Calculated properties

At the HSE06 level, La₃Ga₃Al₂SnO₁₄ [P321] shows a calculated band gap of 5.54 eV.
According to DD-RSH-CAM with spin-orbit coupling, Ba₂Zr₇O₁₆ [R-3] has a calculated band gap of 6.49 eV.
At the HSE06 level, BiSc₃O₆ [R-3] shows a calculated band gap of 3.70 eV.
According to HSE06+D3, SrCaSn [Pnma] has a calculated band gap of 0.55 eV.
According to HSE06, Na₂Ni(CN)₄·3H₂O [P-1] has a calculated band gap of 4.12 eV.
At the HSE06 level, Ga₄SnSb₂Te [I-42m] shows a calculated band gap of 0.68 eV.
At the an optimally tuned hybrid with spin-orbit coupling level, Ga₂AlAsTe₃ [P1] shows a calculated band gap of 1.63 eV.
At the DD-r2SCANH with spin-orbit coupling level, BiAl(BO3)2 [R-3] shows a calculated band gap of 5.53 eV.